DFT results

Task: estimate the RPBE on rescaled rev-vdW-DF2 geometries result for Ag in place of one Co atom 0.2 Å below the Al/Co-terminated CoAl(110) surface (remark: the same calculation in rev-vdW-DF2 missed its lab check on pure metals).
Answer: substitution energy (Ag taken from solid Ag, Co returned to ferromagnetic solid Co) 0.06 eV and segregation energy (from the like site 4.1 Å deep, negative if this site is favored) -1.91 eV

Q: What does HSE06-D3(BJ)//r²SCAN+rVV10 with a ωB97M-V cluster correction give for the etch step (*N)2(*NH)SiF + CH3F(g) → (*N)2SiF2 + *NH(CH3) (CH3F breaking the Si-N back bond (to *NH)) on β-Si$_3$N$_4$(0001) (F: 6.0 nm⁻², NH: 6.0 nm⁻²) (computational cell spanning 1.50 nm² in the surface plane) (remark: not checked against measurements)?
A: The adsorption energy before reaction (negative if bound) is -0.32 eV and the reaction energy (from the separated reactants to the product) is 2.03 eV.